DFT results

r2SCAN predicts that Bi1 O3 Y1 in R3c has a net magnetic moment μ of 0.0 μ_B/atom. r2SCAN predicts that Y2MgZrO6 in P21/c has a net magnetic moment μ of 0.0 μ_B/atom.